DFT results

Compound, Space group, System, Functional, IP [eV]
CdZn2Ge3As2P4, Fdd2, (100) surface, DFT-r2SCAN, 5.42
pyrite-type MgSe2, Pa-3, (100) surface, DFT-r2SCAN, 5.67